{"compound": "4H-CSi", "space_group": "No. 186", "system": "complex of vanadium replacing Si and Cl replacing C, 4H polytype, charge +3, spin 1/2, on the quasi-cubic site of C and the quasi-cubic site of Si, about Cs symmetry, nucleus: C with 4 Si at 1.85 to 1.89 Å, 3.96 Å from the atom with the most spin, mean of 2 alike", "method": "DD-PBE0 on HSE06 geometries", "isotropic ¹³C hyperfine coupling constant [MHz]": 8.03, "¹³C anisotropic hyperfine parameter b (A∥ = a + 2b) [MHz]": 1.15, "spin density integrated over the atom's Voronoi cell [electrons]": 0.009}